fluorinated monoclinic HfO2(-111) surface (18.3 F/nm²), Hf atom (bonded to 3 N and 5 C, and to F of the surface) of intact adsorbed HfCp(NMe2)3, surface concentration Γ = 0.76 nm⁻² by HSE06 ΔSCF on r²SCAN+rVV10 geometries (remark: its lab check passed, but had no case like this; the surface is metastable, as it has a lower form; a bond of the surface opens; less sure for a transition metal in a compound) → core-level Hf 4f7/2 binding-energy shift (relative to the substrate's own line) -1.34 eV